LiCuS (F-43m, cubic) by r²SCAN -> average volume per atom 14.1 A^3/atom
Heusler Co2MnTi by GGA-PBE -> average volume per atom 12.4 A^3/atom